r²SCAN predicts that tetragonal Ba2NF [I41/amd] has a magnetization M of 0.00 μB/atom.
r²SCAN gives tetragonal BaHoCo2O5 [P4/mmm] (remark: 4f moments left out) a magnetization M of 0.00 μB/atom.